| compound | case | theory | remark | result |
|---|---|---|---|---|
| bare cubic TaN(100), distorted | reaction RuCpEt(CO)2 → RuC9H10O2* (in which its C bonds to the surface's N; RuCpEt(CO)2 = dicarbonyl(cyclopentadienyl)(ethyl)ruthenium), 1.54 nm² cell, gas at 10 Pa | transition-state theory on optB88-vdW//r2SCAN+rVV10 | r2SCAN+rVV10 missed its lab check on sticking probabilities; a structure isn't fully relaxed; its electronic state is in doubt; the ideal slab's distortion is peculiar to this cell; with estimated vibrations | log10 of the forward rate constant from the adsorbed state (s⁻¹) at 250 °C 3.4 |
| amorphous Si3N4 with 4.3 NH2 and 4.3 NH per nm², carrying the product of N-H* + MoCp2H2 → N-MoH2(C5H5)* + CpH | reaction MoH2(C5H5)* + H2 → MoH3(C5H5)* + H* (with that H on an atom that held the fragment), surface cell area 1.16 nm², p = 10 Pa | transition-state theory on rev-vdW-DF2//r2SCAN+rVV10 | not checked against measurements; includes a rearrangement of the surface; its edge-sharing tetrahedra may be unusually reactive; one patch of a glass that a learned potential made; the slab has a lower form | Arrhenius activation energy of the reaction from the adsorbed state at 250 °C 0.72 eV; log10 of the forward rate constant from the adsorbed state (s⁻¹) at 250 °C 6.3; lg(rf / s⁻¹) per site, reverse reaction excluded, T = 250 °C -3.5 |
| amorphous HfO2 with 6.7 OH per nm² | reaction O-H* + ZrCp(NMe2)3 → O-Zr(C5H5)(NMe2)2* + HNMe2 (ZrCp(NMe2)3 = (cyclopentadienyl)tris(dimethylamido)zirconium) at a full inhibitor layer of butanethiol (bound by BuSH + OH* → C4H9S* + H2O; 3.3 per nm²), less one molecule per cell,, 1.19 nm² cell, gas at 10 Pa | transition-state theory on r2SCAN+rVV10 | not checked against measurements; an unconfirmed saddle; one patch of a glass that a learned potential made; the separated products may be too high; with estimated vibrations | log10 of the site-normalized net reaction rate in s⁻¹ at 150 °C, with competing channels neglected 2.3; log10 of the site-normalized net reaction rate in s⁻¹ at 250 °C, with competing channels neglected 0.9; log10 of the site-normalized net reaction rate in s⁻¹ at 350 °C, with competing channels neglected 0.0 |
| OH-terminated amorphous SiO2 (4.1 OH nm⁻²) | reaction O-[C3H9Si]* + LaCp3 → O-La(C5H5)2* + [C3H9Si]C5H5 (LaCp3 = tris(cyclopentadienyl)lanthanum) at a full inhibitor layer of (dimethylamino)trimethylsilane (bound by SiMe3(NMe2) + H* → SiC3H9* + C2H7N; 2.8 per nm²), less one molecule per cell,, surface cell area 1.45 nm², p = 10 Pa | transition-state theory on optB88-vdW//r2SCAN+rVV10 | not checked against measurements; one patch of a glass that a learned potential made; the slab has a lower form; with estimated vibrations | log10 of the site-normalized net reaction rate in s⁻¹ at 150 °C, with competing channels neglected -24.7; log10 of the site-normalized net reaction rate in s⁻¹ at 250 °C, with competing channels neglected -19.9; log10 of the site-normalized net reaction rate in s⁻¹ at 350 °C, with competing channels neglected -17.1 |
| clean Ru(10-10) surface | reaction Hf(NMe2)4 → C8H23HfN4* + H* (by C-H scission; Hf(NMe2)4 = tetrakis(dimethylamido)hafnium) at a full inhibitor layer of (dimethylamino)trimethylsilane (bound by SiMe3(NMe2) → SiC5H14N* + ½ H2; 2.2 per nm²), less one molecule per cell,, A = 0.92 nm² per cell | optB88-vdW//r2SCAN+rVV10 | not checked against measurements; its electronic state is in doubt; r2SCAN+rVV10's magnetism here may be an artefact | TS energy relative to separated reactants -0.86 eV; ΔE‡ shift of the TS level by the inhibitor (inhibited − uninhibited, best site on each) 2.94 eV; reaction energy from the separated reactants to the adsorbed products -1.69 eV |
| bare TiN(100) | reaction Ru(chd)(CO)3 → Ru(chd)(CO)2* + CO* (Ru(chd)(CO)3 = tricarbonyl(1,3-cyclohexadiene)ruthenium) at a full inhibitor layer of trimethoxy(propyl)silane (bound by Si(nPr)(OMe)3 → SiC5H13O2* + CH3O*; 1.7 per nm²), less one molecule per cell,, 1.78 nm² cell, gas at 10 Pa | transition-state theory on optB88-vdW//r2SCAN+rVV10 | not checked against measurements; with estimated vibrations | Arrhenius activation energy of the reaction from the adsorbed state at 250 °C 0.69 eV; log10 of the forward rate constant from the adsorbed state (s⁻¹) at 250 °C 6.5; log10 of the rate constant of the reverse reaction in s⁻¹ at 250 °C 8.6; lg(rf / s⁻¹) per site, reverse reaction excluded, T = 250 °C 1.0 |
| wurtzite-structure (B4) CoO(0001) with 5.7 bridging OH per nm², standing in for the native oxide of cobalt | reaction O-H* + Ru(PhEt)(Et-chd) → O-Ru(PhEt)(Et-chd·H)* (Ru(PhEt)(Et-chd) = (1-ethyl-1,4-cyclohexadiene)(ethylbenzene)ruthenium), surface cell area 1.40 nm², p = 10 Pa | transition-state theory on rev-vdW-DF2//r2SCAN+rVV10 | this method missed its lab check on sticking probabilities; a lower path may exist; crowded by its periodic images; the product can fall back, so it assumes a further step that takes 1 s; this method nearly closes the oxide's gap; with estimated vibrations | log10 of the site-normalized net reaction rate in s⁻¹ at 150 °C, with competing channels neglected -11.2; log10 of the site-normalized net reaction rate in s⁻¹ at 250 °C, with competing channels neglected -11.7; log10 of the site-normalized net reaction rate in s⁻¹ at 350 °C, with competing channels neglected -12.1; log10 of the site-normalized net reaction rate in s⁻¹ at 450 °C, with competing channels neglected -12.3 |
| TiC(100) (clean surface) | reaction [C4H9S]* + Hf(NMe2)4 → NMe2* + [C4H9S]Hf(NMe2)3 (Hf(NMe2)4 = tetrakis(dimethylamido)hafnium) at a full inhibitor layer of butanethiol (bound by BuSH → C4H9S* + H*; 2.5 per nm²), surface cell area 1.21 nm², p = 10 Pa | transition-state theory on rev-vdW-DF2//r2SCAN+rVV10 | not checked against measurements; from a constrained structure, not a true saddle; the separated products may be too high; the true top may be higher; with estimated vibrations | log10 of the site-normalized net reaction rate in s⁻¹ at 150 °C, with competing channels neglected -12.1; log10 of the site-normalized net reaction rate in s⁻¹ at 250 °C, with competing channels neglected -10.8; log10 of the site-normalized net reaction rate in s⁻¹ at 350 °C, with competing channels neglected -10.0 |